| Compound | Symmetry | System | Functional | Remark | Result |
|---|---|---|---|---|---|
| Mg3Zn4O7 | Imm2 | neutral Zn vacancy (site 1 of 2), 28-atom cell | PBEsol+D3(BJ) | - | net spin moment of the cell 2 μB; largest spin moment on one atom 0.428 μB |
| strontium titanate | R-3c | neutral O vacancy (VO), supercell of 40 atoms | r2SCAN-L | doubtful: the moment doesn't fit the electron count, so bands are partly filled on this k-mesh | net spin moment of the cell 1.251 μB; largest spin moment on one atom 0.206 μB |
| β-Si3N4 | P63/m | In substituting for Si, 1 in 12 | PBEsol | doubtful: the moment doesn't fit the electron count, so bands are partly filled on this k-mesh | net spin moment of the cell 0.665 μB; largest spin moment on one atom 0.128 μB |
| Ag2Cr3TaS8 | P2/m | neutral Cr vacancy (VCr) (site 1 of 2), supercell of 28 atoms | r2SCAN | not the ground state | net spin moment of the cell 12.01 μB; largest spin moment on one atom 2.838 μB |
| tetraarsenic triselenide | R-3m | As-site Si (SiAs) (3-fold site), 1 of 28 replaced | LDA | doubtful | net spin moment of the cell 0.000 μB; largest spin moment on one atom 0.000 μB |
| Cs2BrClF2 | I4mm | neutral Cs vacancy (VCs) (site 2 of 2), supercell of 30 atoms | PBEsol | - | net spin moment of the cell 1 μB; largest spin moment on one atom 0.073 μB |
| GdH2O2Cl | P21/m | Hf substituting for Gd, 1 in 4 | LDA+U | - | net spin moment of the cell 21.92 μB; largest spin moment on one atom 6.919 μB |
| SrRuFeO6 | P312 | Fe-site Mn (MnFe), 1 of 6 replaced | r2SCAN | doubtful: a reported test of magnetic order or of stability may not show what is said of it | net spin moment of the cell 35 μB |
| MgZnSiO4 | C2/m | In substituting for Si, 1 in 4 | WC | - | net spin moment of the cell 1 μB; largest spin moment on one atom 0.231 μB |
| Na3AlAs2 | Ibam | Sn substituting for As, 1 in 16 | r2SCAN+rVV10 | - | net spin moment of the cell 1 μB; largest spin moment on one atom 0.244 μB |
| BaOsF6 | R-3m | Ba-site Pb (PbBa), 1 of 4 replaced | r2SCAN+rVV10 | - | net spin moment of the cell 8 μB; largest spin moment on one atom 1.208 μB |
| LiLa2FeO6 | R-3 | O-site Al (AlO), 1 of 24 replaced | mBEEF | not the ground state | net spin moment of the cell 17 μB; largest spin moment on one atom 4.040 μB |
| spinel Sc2ZnO4 | - | Zn-site In (InZn), 1 of 4 replaced | DD-PBE0 | doubtful | net spin moment of the cell 0.500 μB; largest spin moment on one atom 0.191 μB |
| MgCdSSe | Pmc21 | S-site Bi (BiS), 1 of 8 replaced | r2SCAN | - | net spin moment of the cell 1 μB; largest spin moment on one atom 0.334 μB |
| Cs2OsCl4Br2 | I4/mmm | neutral Os vacancy (VOs), supercell of 36 atoms | HSE06 | doubtful: the run may have ended in a false, metastable or unconverged electronic or spin state | net spin moment of the cell 7.868 μB; largest spin moment on one atom 2.191 μB |
| tetragonal silver gallium sulfide | - | Ga-site Nb (NbGa), 1 of 8 replaced | PBEsol | - | net spin moment of the cell 1.926 μB; largest spin moment on one atom 1.007 μB |